Ca4N2Te [Cmcm] was studied in r²SCAN shifted to the HSE06 gap, where its refractive index at 589 nm (along a) equals 2.72, its refractive index at 589 nm (along b) equals 3.08 and its refractive index at 589 nm (along c) equals 3.03.

Within r²SCAN shifted to the HSE06 gap, Na2LiRhCl6 [R3] is found to have a refractive index at 589 nm (across c) of 1.83 and a refractive index at 589 nm (along c) of 1.80.

K2ThGeTe4 [P2/m] was studied in r²SCAN+rVV10 shifted to the HSE06 gap, where its refractive index at 589 nm (nearly perpendicular to the ab plane) equals 2.90, its refractive index at 589 nm (along b) equals 3.78 and its refractive index at 589 nm (at 4° from a) equals 3.78.

Within r²SCAN+rVV10 shifted to the HSE06 gap, LuAg3Cl6 [R-3] is found to have a refractive index at 589 nm (across c) of 1.95 and a refractive index at 589 nm (along c) of 1.93.

Within r²SCAN shifted to the HSE06 gap, K4SnO4 (potassium orthostannate) [P-1] is found to have a refractive index at 589 nm (at 39° from c) of 1.67, a refractive index at 589 nm (at 11° from b) of 1.68 and a refractive index at 589 nm (at 39° from a) of 1.70.

C2H10Cl2N2Pt [P4/mnc] was studied in r²SCAN+rVV10 shifted to the HSE06 gap, where its refractive index at 589 nm (across c) equals 1.87 and its refractive index at 589 nm (along c) equals 1.93.

Within r²SCAN shifted to the HSE06 gap, YCu3S3 [P-31m] is found to have a refractive index at 589 nm (across c) of 3.07 and a refractive index at 589 nm (along c) of 3.29.

Within r²SCAN shifted to the HSE06 gap, K2TiSnO4 [Pmmn] is found to have a refractive index at 589 nm (along a) of 1.99, a refractive index at 589 nm (along b) of 2.07 and a refractive index at 589 nm (along c) of 1.93.

C15H13ClN2O2 [P-1] was studied in r²SCAN+rVV10 shifted to the HSE06 gap, where its refractive index at 589 nm (at 31° from b) equals 1.71, its refractive index at 589 nm (at 15° from a) equals 1.86 and its refractive index at 589 nm (at 52° from c) equals 2.20.

Within r²SCAN+rVV10 shifted to the HSE06 gap, Ag2CdSiTe3Se [Cm] is found to have a refractive index at 589 nm (at 5° from a) of 3.14, a refractive index at 589 nm (along b) of 3.30 and a refractive index at 589 nm (nearly perpendicular to the ab plane) of 3.41.

Within r²SCAN+U shifted to the HSE06 gap, MgMnInO4 [P4_122] is found to have a refractive index at 589 nm (across c) of 2.04 and a refractive index at 589 nm (along c) of 1.86.

Within r²SCAN+rVV10 shifted to the HSE06 gap, Ce2SeS2 [Immm] is found to have a refractive index at 589 nm (along a) of 2.26, a refractive index at 589 nm (along b) of 2.18 and a refractive index at 589 nm (along c) of 2.19.

C26H20B2Cl2N4O4 [P-1] was studied in r²SCAN+rVV10 shifted to the HSE06 gap, where its refractive index at 589 nm (at 40° from b) equals 1.58, its refractive index at 589 nm (at 45° from c) equals 2.10 and its refractive index at 589 nm (at 50° from a) equals 2.68.

Within r²SCAN shifted to the HSE06 gap, Na4In3GaO8 [R-3m] is found to have a refractive index at 589 nm (across c) of 1.91 and a refractive index at 589 nm (along c) of 1.82.

SiTe2 (silicon ditelluride) [P2_1/c] was studied in r²SCAN+rVV10 shifted to the HSE06 gap, where its refractive index at 589 nm (at 21° from a) equals 3.03, its refractive index at 589 nm (along b) equals 3.39 and its refractive index at 589 nm (at 29° from c) equals 3.54.

AgTeO4 [Cccm] was studied in r²SCAN shifted to the HSE06 gap, where its refractive index at 589 nm (along a) equals 2.16, its refractive index at 589 nm (along b) equals 2.03 and its refractive index at 589 nm (along c) equals 2.65.

Within r²SCAN+rVV10 shifted to the HSE06 gap, RbOsBr6 [R-3m] is found to have a refractive index at 589 nm (across c) of 2.46 and a refractive index at 589 nm (along c) of 2.76.

Within r²SCAN shifted to the HSE06 gap, Rb2Pb2Si2O7 [P-3m1] is found to have a refractive index at 589 nm (across c) of 1.92 and a refractive index at 589 nm (along c) of 1.85.

Within r²SCAN shifted to the HSE06 gap, FrInO2 [I-42d] is found to have a refractive index at 589 nm (across c) of 1.96 and a refractive index at 589 nm (along c) of 1.93.

Within r²SCAN shifted to the HSE06 gap + spin-orbit coupling, Na2SrPbBr6 [R3] is found to have a refractive index at 589 nm (across c) of 1.95 and a refractive index at 589 nm (along c) of 1.92.

Within r²SCAN+rVV10 shifted to the HSE06 gap, C15H12N6OPbS2 [P-1] is found to have a refractive index at 589 nm (at 38° from b) of 1.81, a refractive index at 589 nm (at 22° from a) of 1.99 and a refractive index at 589 nm (at 33° from c) of 2.13.

AgZnAlF6 [P-31c] was studied in r²SCAN shifted to the HSE06 gap, where its refractive index at 589 nm (across c) equals 1.48 and its refractive index at 589 nm (along c) equals 1.47.

Within r²SCAN+rVV10 shifted to the HSE06 gap, C16H14Cl2Mo2N6O5 [P-1] is found to have a refractive index at 589 nm (at 24° from c) of 1.77, a refractive index at 589 nm (at 7° from b) of 1.97 and a refractive index at 589 nm (at 27° from a) of 2.18.

SrBiCuS3 [Pnma] was studied in r²SCAN shifted to the HSE06 gap + spin-orbit coupling, where its refractive index at 589 nm (along a) equals 3.58, its refractive index at 589 nm (along b) equals 3.31 and its refractive index at 589 nm (along c) equals 3.67.

Dy4Te3S4 [C2/m] was studied in r²SCAN+rVV10 shifted to the HSE06 gap, where its refractive index at 589 nm (along b) equals 2.85, its refractive index at 589 nm (at 50° from a) equals 2.99 and its refractive index at 589 nm (at 37° from c) equals 4.26.

Within r²SCAN shifted to the HSE06 gap, Na3Mn2USe6 [C2/m] is found to have a refractive index at 589 nm (at 32° from a) of 2.51, a refractive index at 589 nm (at 13° from c) of 2.50 and a refractive index at 589 nm (along b) of 2.74.

Within r²SCAN+U shifted to the HSE06 gap, Sr6Co3ScO12 [P1] is found to have a refractive index at 589 nm (at 33° from b) of 2.06, a refractive index at 589 nm (at 41° from a) of 2.07 and a refractive index at 589 nm (at 57° from a) of 2.28.

GeAs4Te7 [P-3m1] was studied in r²SCAN+rVV10 shifted to the HSE06 gap, where its refractive index at 589 nm (across c) equals 4.54 and its refractive index at 589 nm (along c) equals 5.77.

Within r²SCAN shifted to the HSE06 gap, BeP2O6 (beryllium metaphosphate) [P2_1/c] is found to have a refractive index at 589 nm (at 4° from c) of 1.56, a refractive index at 589 nm (along b) of 1.56 and a refractive index at 589 nm (nearly perpendicular to the bc plane) of 1.58.

LiCuFeO4 [Imma] was studied in r²SCAN+U shifted to the HSE06 gap, where its refractive index at 589 nm (along a) equals 2.85, its refractive index at 589 nm (along b) equals 3.01 and its refractive index at 589 nm (along c) equals 2.19.

BaSnGe3O9 [P-6c2] was studied in r²SCAN shifted to the HSE06 gap, where its refractive index at 589 nm (across c) equals 1.73 and its refractive index at 589 nm (along c) equals 1.72.

Within r²SCAN+rVV10 shifted to the HSE06 gap, C14H18N4O3 [P-1] is found to have a refractive index at 589 nm (at 22° from a) of 1.61, a refractive index at 589 nm (at 6° from c) of 1.74 and a refractive index at 589 nm (at 24° from b) of 1.91.